First-principles data

We ran r2SCAN+rVV10 on Zr(NMe2)4 adsorbed on bare β-Ga2O3(010) (coverage 0.73 per nm², intact) (remark: not checked against measurements; partly dissociated, with a bond stretched by over 18%; the surface is metastable, as it has a lower form; a bond of the surface opens) and found that its adsorption energy (negative if bound) is -5.76 eV.
We ran r2SCAN+rVV10 on polar orthorhombic ZrO2 (space group 29) with a cation-site Ge fraction of 6.25% ((111) film at -1% biaxial strain, one quasi-random Zr30Ge2O64 cell) and found that its mean Bader charge of Ge is 2.52 e, its mean Bader charge of Zr is 2.69 e and its mean Bader charge of O is -1.34 e.
When interstitial Ru in amorphous La2Si2O7 (charge 0, mean over cells' lowest sites) is calculated with r²SCAN (remark: not checked against measurements; a learned potential made the glass), the solution energy (against bulk Ru) is 3.36 eV and the solution energy (against a free Ru atom) is -2.91 eV.
We ran ωB97M-V//ωB97X-D3(BJ) on the gas-phase dissociative electron attachment e⁻ + nHexNH2 → CH3CH2CH2CH2CH2CHNH2⁻ + H (parent molecule: hexylamine) (remark: not checked against measurements) and found that its thermochemical threshold energy at 0 K is 4.15 eV.
We ran r2SCAN + defect scattering theory on substitutional copper on the tantalum site (Cu(Ta)) in TaSi2 (tantalum silicide) (P6_222) (remark: not checked against measurements) and found that its residual resistivity in the dilute limit (averaged over directions) is 72.1 μΩ cm per at.%, its residual resistivity in the dilute limit (along a) is 88.6 μΩ cm per at.% and its residual resistivity in the dilute limit (along c) is 39.0 μΩ cm per at.%.
When an O atom (bonded to 4 In; 2.94 Å from the defect) (the lower in coupling of 2 such) at interstitial H (charge +1; as a hydroxyl; nearest metals In at 2.5 Å, In at 2.6 Å, In at 2.8 Å, Ga at 3.1 Å and In at 3.1 Å) in amorphous In-Ga-Zn-O (In:Ga:Zn = 4:1:1) is calculated with LAK on r2SCAN geometries (remark: such values missed their lab check; a learned potential made the glass; the sign means little, as η is near 1), the quadrupole coupling C_Q of ¹⁷O is -2.36 MHz.
We ran rev-vdW-DF2 on the reaction MoCl5* + Si* → MoCl4* + SiCl* on Si-terminated tetragonal MoSi2(112) (remark: this method puts whole depositions too far uphill; the surface itself rearranges) and found that its reaction energy (each species adsorbed separately) is 0.08 eV.
When CH2NCH2/β-Mo2N(001) (mixed Mo/N termination) is calculated with rev-vdW-DF2 (remark: the program warned about an electronic state), the shortest bond from adsorbate C to surface Mo is 2.21 Å, the shortest bond from adsorbate N to surface Mo is 2.15 Å, the shortest bond from adsorbate H to surface Mo is 2.07 Å, the longest C-H bond length within the adsorbate is 1.15 Å and the longest C-N bond length within the adsorbate is 1.44 Å.